First-principles data

| compound | case | theory | q_Bader(ads) [e] | Δφ on adsorption [eV] | harmonic ν_max of the adsorbate [1/cm] |
|---|---|---|---|---|---|
| N adatom on Ir(111) precovered with 2.9 CH2CHCH2 per nm² | slab cell with a surface area of 1.03 nm² | rev-vdW-DF2 | -0.81 | 0.07 | 548 |
| SiCl4 on the CO-modified CoSi2(111) slab (silicon termination, initial CO surface density 3.6 per nm²) | slab cell with a surface area of 1.12 nm² | rev-vdW-DF2 | 0.00 | -0.28 | 597 |